DFT results

Ir1 Nb6 Ta1 in Cmmm by r2SCAN meta-GGA -> absorption cross section per unit volume of a small sphere in water from 400 to 700 nm 12 μm²/μm³, absorption cross section per unit volume of a small sphere in water from 700 to 1350 nm 3.0 μm²/μm³
YCu2Zn3 in P6/mmm by r2SCAN meta-GGA -> absorption cross section per unit volume of a small sphere in water from 400 to 700 nm 27 μm²/μm³, absorption cross section per unit volume of a small sphere in water from 700 to 1350 nm 4.0 μm²/μm³
Hf4TiC5 in I4/m by r2SCAN meta-GGA -> absorption cross section per unit volume of a small sphere in water from 400 to 700 nm 15 μm²/μm³, absorption cross section per unit volume of a small sphere in water from 700 to 1350 nm 6.7 μm²/μm³
Ag2 Ba1 In2 Mg2 in R-3m by r2SCAN meta-GGA -> absorption cross section per unit volume of a small sphere in water from 400 to 700 nm 21 μm²/μm³, absorption cross section per unit volume of a small sphere in water from 700 to 1350 nm 5.9 μm²/μm³
Ir6 Mo1 Ta1 in P-6m2 by r2SCAN meta-GGA -> absorption cross section per unit volume of a small sphere in water from 400 to 700 nm 6.2 μm²/μm³, absorption cross section per unit volume of a small sphere in water from 700 to 1350 nm 3.4 μm²/μm³
V2PtGa in P4/mmm by r2SCAN meta-GGA -> absorption cross section per unit volume of a small sphere in water from 400 to 700 nm 13 μm²/μm³, absorption cross section per unit volume of a small sphere in water from 700 to 1350 nm 5.2 μm²/μm³
B1 Ni1 Rh1 in C2/m by r2SCAN meta-GGA -> absorption cross section per unit volume of a small sphere in water from 400 to 700 nm 18 μm²/μm³, absorption cross section per unit volume of a small sphere in water from 700 to 1350 nm 4.6 μm²/μm³
C1 Ru2 Si2 Y2 in C2/m by r2SCAN meta-GGA -> absorption cross section per unit volume of a small sphere in water from 400 to 700 nm 14 μm²/μm³, absorption cross section per unit volume of a small sphere in water from 700 to 1350 nm 5.8 μm²/μm³